First-principles data

Within DFT-r2SCAN, Sc2Ir2Ga3Ge in Cm, monoclinic is found to have an avg. Bader charge (Sc) of 1.63 e, an avg. Bader charge (Ir) of -1.67 e, an avg. Bader charge (Ga) of 0.09 e and an avg. Bader charge (Ge) of -0.18 e.